First-principles data

Crystal, Symmetry, Case, Functional, Substitution energy E_sub [eV]
Ni5Si, "P-62m, #189", "substitutional silver impurity at the nickel site (Ag(Ni)) (next to 9 Ni and 3 Si), 1 in 30", SevenNet-0 (machine-learned potential), 1.46
Cs2GeSb2, "C2/c, #15", "substitutional tin impurity at the germanium site (Sn(Ge)), 1 in 6", r2SCAN meta-GGA, -0.25
ordered Mg0.75Hg0.25Se, "Pmn2_1, #31", "substitutional zinc impurity at the mercury site (Zn(Hg)), 1 in 4", HSE06 hybrid DFT, -1.06
Ir2Si, "Pnma, #62", "substitutional copper impurity at the silicon site (Cu(Si)), 1 in 8", r2SCAN meta-GGA, 2.20